Simulation summary

Mo-terminated Mo2B (001) covered by La (111) by r2SCAN+rVV10 → work of separation 3.14 J/m², work of adhesion (at most twice the metal's surface energy) 1.70 J/m², contact angle 0 degrees, spacing 2.44 Å
I-42d MgSiAs2 (110)/I-42d ZnGeAs2 (110) stack by r2SCAN+rVV10 (remark: not checked against measurements) → valence offset (film less substrate) -0.60 eV, conduction offset (film less substrate) 0.25 eV
Fm-3m Ag (110)/Pm-3m Ca3SnO (110) stack by r2SCAN+rVV10 (remark: this method failed a lab check: work of separation) → work of separation 1.52 J/m²
amorphous Si0.9Ta0.1O1.76N0.2 on InAs by dielectric-dependent PBE0 (remark: a learned potential made the glass; this method failed its lab check) → calculated insulator gap 8.014 eV
Sb3Pt gate electrode on a-Al2O3 by r2SCAN meta-GGA (remark: a learned potential made the glass) → work function of the parted electrode 4.478 eV, unrelaxed work of separation 0.207 J/m²
Au3Be on amorphous Al2O3 by r2SCAN meta-GGA (remark: a learned potential made the glass) → work function of the parted electrode 4.515 eV, unrelaxed work of separation 1.448 J/m²
P42/mnm TaO2(100) on Pnnm RuAs2(010) by r2SCAN+rVV10 → shortest distance across 1.85 Å, interface dipole 0.17 eV
Pm-3m YPt3 (110)/P6/mmm YGa2 (10-11) stack by r2SCAN+rVV10 → work of separation 4.11 J/m², shortest distance across 2.38 Å, contact potential 0.85 eV
RhIn on c-BN(110) by r2SCAN meta-GGA → interface energy 3.74 J/m²
CdTe (110)/TaN interface by r2SCAN with HSE06 band edges (remark: this method failed a lab check: a barrier's change between two contacts on one III–V crystal; this method failed a lab check: a barrier's change between two nitrides or other such compounds on Si or Ge) → electron barrier -0.54 eV, hole barrier 1.78 eV
quartz-type GeO2 (0001) covered by Re (0001) by r2SCAN+rVV10 (remark: this method failed a lab check: a work of adhesion's change between two substrates) → work of separation 1.44 J/m², work of adhesion (at most twice the metal's surface energy) 1.44 J/m², contact angle 123 degrees
P in place of Si at the interface of C54-TiSi2(111) on Si(001), 1.12×10¹⁴ per cm² by r2SCAN meta-GGA (remark: an idealized interface; this method failed its lab check) → energy relative to the main interface site (in place of Si, in the interior of C54-TiSi2) 0.30 eV
ThO2 (111) covered by Ta (110) by r2SCAN+rVV10 (remark: this method failed a lab check: a work of adhesion's change between two substrates) → work of separation 1.57 J/m², work of adhesion (at most twice the metal's surface energy) 1.57 J/m², contact angle 117 degrees
Cmcm InPO4 (011)/Pna2_1 ZnSiN2 (010) stack by r2SCAN+rVV10 with HSE06 band edges → valence offset (film less substrate) -1.30 eV, conduction offset (film less substrate) -1.65 eV
amorphous Si0.7Sr0.3O1.7 on InAs by r2SCAN with hybrid band edges (remark: a learned potential made the glass; this method failed its lab check) → electron barrier 4.005 eV, hole barrier 3.683 eV
I4/mmm KAgO (101)/P6_3mc AlN (11-20) stack by r2SCAN+rVV10 → work of separation 0.98 J/m², shortest distance across 1.80 Å, interface dipole -2.15 eV
Fd-3m YPt2(110) on I4/mmm Rb2CaH4(001) by r2SCAN+rVV10 (remark: this method failed a lab check: work of separation) → work of separation 1.31 J/m²
GaN (0001)/YSn3 interface by r2SCAN with HSE06 band edges (remark: this method failed its lab check) → electron barrier 1.24 eV, hole barrier 1.91 eV
Pm-3m CoGa (110)/Fm-3m PbPo (110) stack by r2SCAN+rVV10 (remark: this method failed a lab check: work of separation) → work of separation 1.14 J/m²
MgZnO (Mg content 25%)/ZnO heterojunction, pseudomorphic on GaN(10−10) by HSE06 + SOC → electron barrier from the first layer into the second -0.318 eV, calculated first layer's gap 3.029 eV, calculated second layer's gap 2.475 eV
Ge (111)/ScIn3 interface by r2SCAN with HSE06 band edges (remark: this method failed its lab check) → electron barrier 0.60 eV, hole barrier 0.05 eV
interface of CoSi2(001) on Si(001), with half a plane of Co by r2SCAN meta-GGA (remark: an idealized interface; this method failed its lab check) → electron barrier 0.59 eV, hole barrier 0.19 eV
Si (111)/ZrSi interface, with segregated Te by r2SCAN meta-GGA → interface energy 1.12 J/m²
Pm-3n Nb3Sn (111)/R-3m Sb2Te3 (0001) stack by r2SCAN+rVV10 → shortest distance across 2.83 Å, interface dipole -1.12 eV
P-62m TaN (10-11)/Pbca HfO2 (010) stack by r2SCAN+rVV10 → shortest distance across 2.00 Å, interface dipole 0.52 eV
Cmcm YSi (111)/I4/mcm BaTe2 (100) interface by r2SCAN+rVV10 with HSE06 band edges (remark: this method failed a lab check: a barrier's change between two metals on one substrate) → electron barrier 0.61 eV, hole barrier 0.47 eV
P4/mmm FeNi (001)/P4/mmm TiAlN2 (001) [rock salt (100)] stack by r2SCAN+rVV10 → work of separation 3.11 J/m², shortest distance across 2.01 Å, contact potential 2.81 eV
P6_3/mmc Zr3Al3C5 (0001)/Fm-3m Ir (111) stack by r2SCAN+rVV10 → work of separation 4.34 J/m², shortest distance across 2.42 Å, contact potential -2.31 eV
Aea2 Si2CN4(100) on Fm-3m SrSe(100) by r2SCAN+rVV10 → work of separation 0.96 J/m², shortest distance across 2.37 Å, interface dipole 1.87 eV
Fddd TiGe2 (010)/R-3 BaSnF6 (11-20) stack by r2SCAN+rVV10 (remark: this method failed a lab check: work of separation) → work of separation 0.34 J/m²
Cmcm BaPd (010)/I-42d CuAlS2 (101) interface by r2SCAN+rVV10 with HSE06 band edges (remark: this method failed a lab check: a barrier's change between two metals on one substrate) → electron barrier 0.66 eV, hole barrier 2.48 eV
Pnnm NiSb2 (110)/F-43m ZnSe (110) stack by r2SCAN+rVV10 (remark: this method failed a lab check: work of separation) → work of separation 0.53 J/m²